r2SCAN meta-GGA gives LaC$_{8}$ (Fmmm, No. 69) a magnetic moment of 0.00 μ_B/atom. derived from perturbation theory for the dielectric response (r2SCAN) gives BaAu$_{2}$GeS$_{4}$ (I222, No. 23) a largest principal refractive index of 2.64 and a mean Born effective charge Z* of germanium of 2.74 e.